{"compound": "AlBN2", "space_group": "Cm", "method": "DFT (r2SCAN)", "remark": "doubtful", "directionally averaged hole effective mass (harmonic mean) [m0]": 0.944}